Computed values

| Crystal | Space group | System | Functional | Mean transverse strain [%] |
|---|---|---|---|---|
| stannite Cu2HgSnSe4 | I-42m | +1.5% uniaxial strain along [110] | r²SCAN | -0.496 |